Computed values

1. FeS₂I in C2/m, +4.5% biaxial strain parallel to (001): hybrid DFT (HSE06) magnetization M 0.0 μ_B/atom